Computed values

ωB97X-D3(BJ) run on gaseous Ta(O)Me3⁺, doublet, cation of: trimethyloxotantalum finished: Ta–O interatomic distance = 1.684 Å, shortest distance from the central tantalum atom to a ligand carbon atom = 2.102 Å, largest Ta–C separation between centre and ligand = 2.443 Å, smallest carbon–tantalum–carbon angle = 105 deg, largest ∠C–Ta–C = 118 deg, smallest carbon–tantalum–oxygen angle = 103 deg
r2SCAN+rVV10 run on wurtzite Al₀.₆₇Sc₀.₃₃N carrying Ti on the cation sublattice at 2.08% site occupancy and C on the anion sublattice at 2.08% site occupancy, 0 GPa, Al₃₁Sc₁₆TiCN₄₇ quasirandom supercell, single configuration, one polar domain (remark: not checked against measurements) finished: elastic stiffness C11 = 312 GPa, elastic stiffness C12 = 153 GPa, elastic stiffness C13 = 135 GPa, elastic stiffness C33 = 202 GPa, elastic stiffness C44 = 105 GPa
HSE06 on r2SCAN geometries run on amorphous phase of In-Ga-Zn-O with 1:2:1 cation stoichiometry, O atom (bonded to 2 In and 2 Ga; 3.27 Å from the defect) at an O vacancy (charge 0; the missing O was bonded to 1 In, 2 Ga and 1 Zn; nearest metals In at 1.4 Å, Ga at 1.8 Å, Zn at 2.5 Å, Ga at 2.5 Å and Ga at 3.5 Å) (remark: such values missed their lab check; a learned potential made the glass) finished: NQCC C_Q for ¹⁷O = -2.60 MHz
r2SCAN run on Pca2₁ Hf₀.₅Zr₀.₅O₂, (111) film, +1% biaxial strain, Hf₁₆Zr₁₆O₆₄ SQS cell, homogeneous polarization switching via the tetragonal phase (remark: not checked against measurements) finished: polarisation switching barrier = 56.3 meV per formula unit, c-axis spontaneous polarization, half the polarization change on switching = 49.3 μC/cm2
r2SCAN run on monoclinic HfO₂, diffusion of interstitial N, path: the lowest for long-range travel within one plane, charge +3 (remark: a rival form or path lies close; not checked against measurements) finished: activation energy for migration under hydrostatic strain, volume change -1.5% = 1.899 eV, activation energy for migration under hydrostatic strain, volume change +1.5% = 1.709 eV, diffusion barrier at -2% equibiaxial strain in the (001) plane = 1.869 eV, diffusion barrier at +2% equibiaxial strain in the (001) plane = 1.599 eV, diffusion barrier under uniaxial [100] loading, strain -1% = 1.811 eV, diffusion barrier under uniaxial [100] loading, strain +1% = 1.790 eV
optB88-vdW//r2SCAN+rVV10 run on unpassivated, adsorbate-free p(2x2) Si₀.₅Ge₀.₅(100) with buckled surface dimers, reaction SiHCl3 → SiHCl2* + Cl*, 1.22 nm² of surface per supercell (remark: r2SCAN+rVV10 missed its lab check on barriers; a lower path may exist; one random arrangement of the alloy) finished: reaction barrier from the adsorbed state = 0.40 eV, E_TS relative to the separated reactants = -0.11 eV
r2SCAN run on amorphous oxide of Ga and Zn in the atomic ratio 5:1, O atom (bonded to 2 Ga and 1 Zn at 1.86 to 2.04 Å) (the higher in coupling of 2 such), pristine structure from quench run 2 (remark: such values missed their lab check; a learned potential made the glass) finished: NQCC C_Q for ¹⁷O = 5.60 MHz, quadrupole asymmetry parameter η = 0.85
r2SCAN ΔSCF on r2SCAN+rVV10 geometries run on a-SiO₂ (4.1 OH/nm²), C atom (in C8H18N2W; bonded to 3 H and C; one of 6 alike) of the adsorbed product of the step O-H* + O-W(NtBu)2(NMe2)* → (O)2W(NtBu)2* + HNMe2 (earlier: W(NtBu)2(NMe2)2 binds at O-H and loses NMe2 as HNMe2), θ = 0.69 nm⁻² (remark: its lab check passed, but had no case like this; one small patch, and a learned potential made the glass; the surface is metastable, as it has a lower form; the product may have lower forms) finished: C 1s XPS binding energy referred to the vacuum level of the surface before adsorption and calibrated to a single measured peak = 289.81 eV